Calculated properties

formula & space group & system & method & remark & result & measured \\
\hline
LaRu2Al2B & P4/mmm & - & OFR2 & - & density of states within about 0.4 eV of the Fermi energy 0.397 states/eV per atom & - \\
Mo$_{11}$V(001) surface & Immm, No. 71 & 19.8 Å thick & r2SCAN+D3(BJ) & - & work function Φ 4.58 eV & - \\
Ni$_{3}$CaSi$_{2}$ & P6/mmm, No. 191 & Zr substitutional on Ca, 1/6 substitution & LDA & doubtful: it includes the strain energy of another functional's geometry & substitution energy E$_{sub}$ -0.27 eV & - \\
LaTaO4 & I41/a & (101) surface, 9.7 Å film & r2SCAN & - & electron affinity (EA) 0.79 eV & - \\
CaKRbH$_{4}$(100) surface & I4mm, No. 107 & 6.6 Å thick & r2SCAN & - & electron affinity (EA) 0.57 eV & - \\
CeSF & P4/nmm, No. 129 & - & r2SCAN & - & net magnetic moment μ 0.33 μB per atom & - \\
MgTe & P4$_{2}$/mnm, No. 136 & - & r2SCAN & - & E$_{f}$ -1.03 eV/atom & MgTe (wurtzite (B4), P63mc): formation enthalpy = -208 kJ/mol (298 K) \\
B2 AlOs(110) surface & - & 8.5 Å thick & HSEsol & - & density of states within about 0.2 eV of the Fermi energy 0.590 states/eV per atom & - \\